With r2SCAN, we obtain for SnPd₂Li₃ (space group Fddd, No. 70) a CIELAB lightness of 81, a CIE a* of 1, a CIELAB b* of 13 and a CIE 1976 a,b chroma of 13.
Calculations on TcMg₂Sc₂ (space group I4/mmm, No. 139) with r2SCAN yield a CIELAB lightness of 79, a CIE a* of 1, a CIELAB b* of 3 and a CIE 1976 a,b chroma of 3.
Calculations on Cu₃P (cuprous phosphide) (space group P6₃cm, No. 185) with r2SCAN yield a CIELAB lightness of 77, a CIE a* of -2, a CIELAB b* of -1 and a CIE 1976 a,b chroma of 2.
Calculations on TaNb6Mo2 (space group C2/m) with r2SCAN yield a CIELAB lightness of 80, a CIE a* of 1, a CIELAB b* of 0.00 and a CIE 1976 a,b chroma of 1.
Calculations on La6Ge2Se3S (space group C2/m) with r2SCAN+rVV10 yield a CIELAB lightness of 60, a CIE a* of 3, a CIELAB b* of -1 and a CIE 1976 a,b chroma of 3.
With r2SCAN, we obtain for Pd2PtSn (space group F-43m) a CIELAB lightness of 78, a CIE a* of 3, a CIELAB b* of 11 and a CIE 1976 a,b chroma of 11.
Calculations on Ba3Cu2Sb4 (space group C2/m) with r2SCAN+rVV10 yield a CIELAB lightness of 66, a CIE a* of -2, a CIELAB b* of -1 and a CIE 1976 a,b chroma of 2.
With r2SCAN, we obtain for Y₃C₂Sb (space group P6₃/mmc, No. 194) a CIELAB lightness of 74, a CIE a* of -3, a CIELAB b* of 10 and a CIE 1976 a,b chroma of 10.
Calculations on ZnNb₄Ta₃ (space group P4/mmm, No. 123) with r2SCAN yield a CIELAB lightness of 81, a CIE a* of 0.00, a CIELAB b* of 8 and a CIE 1976 a,b chroma of 8.
With r2SCAN, we obtain for Pd₄BaF₁₂ (space group Im3̄m, No. 229) a CIELAB lightness of 72, a CIE a* of -8, a CIELAB b* of 2 and a CIE 1976 a,b chroma of 8.
Calculations on Sr2Cu4BiAs3 (space group P-4m2) with r2SCAN yield a CIELAB lightness of 66, a CIE a* of -4, a CIELAB b* of -7 and a CIE 1976 a,b chroma of 9.
With r2SCAN, we obtain for Pt₃IrZr₂Si₄ (space group P4̄m2, No. 115) a CIELAB lightness of 77, a CIE a* of 0.00, a CIELAB b* of -1 and a CIE 1976 a,b chroma of 1.